Simulation summary

## Sc2Au3Ag [P4mm]
DFT (PBEsol) results
elastic modulus C33: 240.9 GPa
elastic modulus C44: 60.19 GPa
νH: 0.316